First-principles data

## clean Cu(111) surface, surface Cu atom (bonded to H and 9 Cu; level with the adsorbate-free surface's top heavy atom; one of 6 alike) beside reacted SnH4 (split into H2Sn (on Cu) and 2 × H (on Cu)), coverage = 1.14/nm2
RPBE ΔSCF on r2SCAN+rVV10 geometries results
remark: its lab check passed, but had no case like this; other products may be lower
Cu 2p3/2 core-level binding energy relative to EF (calibrated against one experimental peak): 932.70 eV
ΔEB(Cu 2p3/2) relative to the substrate line: -0.11 eV